{"compound": "L12 AuCu3", "space_group": "Pm-3m", "system": "Ir substituting for Cu, 1 in 24", "method": "DFT-HSE06", "density of states within about 0.4 eV of the Fermi level [states/eV per atom]": 0.222}
{"compound": "PtIrRaSe2O4", "space_group": "C2, #5", "method": "DFT-r2SCAN", "density [g/cm³]": 7.997, "mean distance to the nearest neighbour [Å]": 2.167, "lattice constant a [Å]": 5.747, "lattice constant b [Å]": 9.671, "lattice constant c [Å]": 6.326, "β of the conventional cell [°]": 99.43}
{"compound": "InNi2U2(100) slab", "space_group": "P4/mbm, #127", "system": "3.7 Å thick film", "method": "DFT-PBEsol", "mean distance to the nearest neighbour [Å]": 2.545, "distance between the film's outermost nuclei [Å]": 2.035, "shortest distance between two atoms [Å]": 2.530}
{"compound": "VSe", "space_group": "Cmcm, #63", "system": "iron replacing vanadium, 1 in every 16 substituted", "method": "DFT-r2SCAN", "net spin moment of the cell [μB]": 1, "largest spin moment on one atom [μB]": 3.373}
{"compound": "ZrHf2Se6", "space_group": "C2/m, #12", "system": "two-dimensional structure, 1L nanosheet", "method": "r²SCAN+D3(BJ)", "ionization potential [eV]": 5.92}
{"compound": "Sc5MgN6(010) slab", "space_group": "C2/m, #12", "system": "14.2 Å thick film", "method": "DFT-HSE06", "density of states within about 0.2 eV of the Fermi level [states/eV per atom]": 0.186}
{"compound": "InLaMgSr(110) slab", "space_group": "P4mm, #99", "system": "11.1 Å thick film", "method": "DFT-HSE06", "theoretical band gap [eV]": 0.00}
{"compound": "Zn4RuSc2(100) slab", "space_group": "P4/nmm, #129", "system": "10.0 Å thick film", "method": "DFT-HSE06", "density of states within about 0.2 eV of the Fermi level [states/eV per atom]": 0.212}
{"compound": "CuMgNaF6", "space_group": "P312, #149", "method": "MVS", "largest spin moment on one atom [μB]": 1.168}
{"compound": "Mn2NbZr(110) slab", "space_group": "P4/mmm, #123", "system": "4.3 Å thick film", "method": "DFT-PBEsol", "surface energy [J/m²]": 2.21}
{"compound": "ordered W0.75Mo0.25C(100) slab", "space_group": "Imm2, #44", "system": "4.3 Å thick film", "method": "DFT-PBEsol", "surface energy [J/m²]": 4.11}
{"compound": "GaInPAs(100) slab", "space_group": "Pmm2, #25", "system": "10.1 Å thick film", "method": "DFT-PBEsol", "surface energy [J/m²]": 0.64}
{"compound": "Ag2CuAl2", "space_group": "R3m", "system": "neutral Cu vacancy, 35-atom cell", "method": "DFT-r2SCAN", "density of states within about 0.4 eV of the Fermi level [states/eV per atom]": 0.296}
{"compound": "ordered Ba0.25Ca0.75Al2", "space_group": "R3m, #160", "method": "optB88-vdW", "density of states within about 0.4 eV of the Fermi level [states/eV per atom]": 0.521}
{"compound": "Np2Ni2In", "space_group": "P4/mbm", "system": "(100) surface, 3.5 Å film", "method": "DFT-r2SCAN", "remark": "not the ground state", "theoretical band gap [eV]": 0.00}
{"compound": "RuNiLaGe2", "space_group": "I-4m2, #119", "system": "neutral lanthanum on the ruthenium site, supercell size: 25 atoms, reference: pure elements", "method": "PET-OMat-S (machine-learned potential)", "defect formation energy [eV]": 1.95}
{"compound": "V5P3N", "space_group": "P6_3/mcm, #193", "system": "neutral oxygen interstitial, periodic cell with 36 atoms", "method": "DFT (LDA)", "density of states within about 0.4 eV of the Fermi level [states/eV per atom]": 0.830}
{"compound": "CuAu2Ag7", "space_group": "Pm, #6", "method": "PET-OMat-S (machine-learned potential)", "remark": "doubtful: the cell and its end members may not have kept one structure", "energy of mixing from Ag9Cu and Au9Cu in the P2/m structure [meV/atom]": -33.31}
{"compound": "MnCa2O4", "system": "film, in (010) orientation,, slab thickness of about 14 Å, surface indexed in the ordered cell", "method": "PBEsol+U", "net moment [μB per atom]": 0.43}
{"compound": "MoW3Si2C6", "space_group": "P3m1, #156", "method": "v2-sregTM", "density of states within about 0.4 eV of the Fermi level [states/eV per atom]": 0.485}
{"compound": "InY3S", "space_group": "Cmcm, #63", "method": "PET-OMat-S (machine-learned potential)", "energy of formation [eV per atom]": -1.08}
{"compound": "LiNa3Cs2As2", "space_group": "Pm, #6", "system": "neutral cesium vacancy (site 2 of 2), periodic cell with 32 atoms", "method": "DFT (LDA)", "remark": "doubtful", "net spin moment of the cell [μB]": 0.237, "largest spin moment on one atom [μB]": 0.044}
{"compound": "rock-salt ScN", "space_group": "Fm-3m", "system": "neutral N vacancy, 32-atom cell", "method": "DFT (LDA)", "density of states within about 0.4 eV of the Fermi level [states/eV per atom]": 0.151}
{"compound": "Bi5Ba(100) slab", "space_group": "Immm, #71", "system": "7.6 Å thick film", "method": "DFT-HSE06", "theoretical band gap [eV]": 0.00}
{"compound": "Pd5Rh(010) slab", "space_group": "Cmmm, #65", "system": "5.8 Å thick film", "method": "DFT-HSE06", "theoretical band gap [eV]": 0.00}
{"compound": "ordered SnS0.2Se0.8", "space_group": "I4/mmm, #139", "method": "PET-MAD-S 1.6 (machine-learned potential)", "volume [Å³ per atom]": 26.9}
{"compound": "SnBe2SiP4(100) slab", "space_group": "I-4, #82", "system": "5.2 Å thick film", "method": "DFT (LDA)", "ionization potential [eV]": 4.83}
{"compound": "ZrHf4N4", "space_group": "I4/m, #87", "system": "tungsten replacing hafnium, 1 in every 16 substituted", "method": "r²SCAN+SOC", "density of states within about 0.4 eV of the Fermi level [states/eV per atom]": 0.371}
{"compound": "Rh3Ir4", "space_group": "I4/mmm, #139", "method": "MACE-MPA-0 (machine-learned potential)", "lowest optical phonon at the zone centre (negative if imaginary) [cm⁻¹]": 70.57}
{"compound": "CoY2MgC", "space_group": "P4/mmm, #123", "system": "palladium replacing cobalt, 1 in every 6 substituted", "method": "DFT-HSE06", "density of states within about 0.4 eV of the Fermi level [states/eV per atom]": 0.453}
{"compound": "TiBiAl2O6", "space_group": "R3", "method": "DFT-HSE06", "largest spin moment on one atom [μB]": 0.891}
{"compound": "HfNi2Si2", "space_group": "I4/mmm", "system": "Au substituting for Hf, 1 in 5", "method": "r²SCAN+SOC", "remark": "doubtful: it includes the strain energy of another functional's geometry", "substitution energy [eV]": 4.16}